Calculations on Zr on C's site in 3C-SiC in F-43m (charge +2, Zr relaxed off the site, like an interstitial beside a vacancy) with HSE06 (remark: from a small supercell, whose images affect the defect strongly) yield an on-site spring constant k_min of zirconium in the most compliant direction of 26.4 eV/Å², an on-site force constant of Zr along the intermediate principal axis of 38.1 eV/Å² and a largest eigenvalue of the on-site force-constant matrix of Zr of 38.1 eV/Å².
Calculations on the point defect Zr_Al in sapphire (Al2O3) (q = +1) with PBEsol yield an on-site spring constant k_min of zirconium in the most compliant direction of 23.0 eV/Å², an on-site force constant of Zr along the intermediate principal axis of 33.9 eV/Å² and a largest eigenvalue of the on-site force-constant matrix of Zr of 33.9 eV/Å².